We ran r2SCAN on a neutral O interstitial in zinc-blende InP (F-43m) (32-atom cell, In-rich) and found that its formation enthalpy is -1.23 eV.
We ran EV93 on Al6Co5Pt (Cmmm) and found that its near-Fermi-level density of states (DOS, window half-width ≈ 0.4 eV) is 0.433 states/eV per atom, its spin polarisation near the Fermi level is 40.04 % and its largest atomic spin magnetic moment is 0.468 μ_B.
We ran LDA on a neutral native silicon interstitial (Si_i) in FeSc2SiSn (C2/m) (periodic cell with 30 atoms) and found that its near-Fermi-level density of states (DOS, window half-width ≈ 0.4 eV) is 0.671 states/eV per atom.
When lithium substituting for silver (Li_Ag) in Ag2Ba (Cmmm) (1 in every 16 substituted) is calculated with MS-PBEl (remark: doubtful), the near-Fermi-level density of states (DOS, window half-width ≈ 0.4 eV) is 0.413 states/eV per atom.
We ran HSE06 on a (100) slab of AuRbSe (Cmcm) (13.5 Å thick film) and found that its ionization energy is 4.85 eV.
When a (110) slab of CoRhTiZn (F-43m) (8.3 Å thick film) is calculated with r2SCAN+rVV10, the near-Fermi-level density of states (DOS, window half-width ≈ 0.2 eV) is 0.588 states/eV per atom.
We ran r2SCAN on a (110) slab of FeNb2Pd (P4/mmm) (4.0 Å thick film) and found that its avg. NN distance r_NN is 2.462 angstrom, its distance between the top and bottom atomic planes of the slab is 1.964 angstrom and its minimum interatomic distance is 2.406 angstrom.
When cadmium substituting for manganese (Cd_Mn) in MnO6WZn2 (R3) (1 in every 4 substituted) is calculated with PBEsol (remark: not the ground state), the substitution energy E_sub is 0.65 eV.
When Sb substituting for P (4-fold site) in Na3Ca3AlP4 (P63mc) (1 in 16) is calculated with r2SCAN, the unit-cell edge length a is 9.191 angstrom, the cell parameter along the c axis is 7.089 angstrom, the average distance from the dopant site to its nearest neighbor is 2.682 angstrom and the relative variation of the volume per atom is 1.659 %.
When a neutral oxygen vacancy (V_O) (next to 4 Mg and 2 Ni) in Mg5Ni3O8 (R-3m) (periodic cell with 32 atoms) is calculated with r2SCAN (remark: doubtful: the moment doesn't fit the electron count, so bands are partly filled on this k-mesh), the total spin moment per cell is 10.88 μ_B and the largest atomic spin magnetic moment is 1.648 μ_B.
When a film with its surfaces parallel to the (110) planes of Ca2In3Pd2 (slab thickness of about 8 Å, indexed in the ordered cell, Ca atoms nearest the surface replaced with Li) is calculated with PBEsol, the avg. NN distance r_NN is 2.695 angstrom, the separation of the outermost nuclei along the surface normal is 6.061 angstrom and the distance from a substituted site to the nearest host atom in the film is 2.813 angstrom.
When bromine substituting for oxygen (Br_O) (next to 3 Ca and 3 Sr) in Ca2O3Sr (P-3m1) (1 in every 12 substituted) is calculated with PBEsol, the calculated widest DOS gap near the Fermi level E_F is 3.011 eV and the calculated energy separation between the highest filled and lowest empty states is 0.000 eV.
We ran PBEsol on As4CdCu11S12Se4 (Cm) and found that its near-Fermi-level density of states (DOS, window half-width ≈ 0.4 eV) is 0.319 states/eV per atom.
We ran PBEsol on MgRhRuZr (F-43m) and found that its near-Fermi-level density of states (DOS, window half-width ≈ 0.2 eV) is 0.596 states/eV per atom, its mean Fermi velocity ⟨v_F⟩ is 5.041 10⁵ m/s, its G_H is 74.13 GPa, its isotropic Young's modulus in the Voigt–Reuss–Hill (VRH) scheme is 193.6 GPa, its elastic modulus C11 is 266.3 GPa and its elastic modulus C12 is 116.5 GPa.
We ran HSE06 on the (100) surface of In2Ga2BAs5 (I-4m2) (4.0 Å film) (remark: doubtful: it includes the strain energy of another functional's geometry) and found that its surface energy σ is 0.44 J m-2.
When a (110) slab of GeHgSr2 (Fm-3m) (8.2 Å thick film) is calculated with AM05 (remark: doubtful: it includes the strain energy of another functional's geometry), the surface energy σ is 0.77 J m-2.